DFT-PBEsol predicts that the band of the O-H stretch of weakly hydrogen-bonded OH bonded to Si (2 modes per cell) at the reacting site after the step In-O-H* + HfCl4 → In-O-HfCl3* + HCl (earlier: InMe3 binds at O-H and loses Me as CH4, then H2O replaces the grafted group's Me with OH, releasing CH4 (twice)) on low-cristobalite SiO₂(101) (single-silanol coverage: 4.9 nm⁻²) (cell covering 1.6 square nanometres) (remark: not checked against measurements; another conformer than in r2SCAN+rVV10; the product may have lower forms; rough, from few k-points) has an infrared intensity per cell, sum of the two in-plane polarizations of 870 km/mol.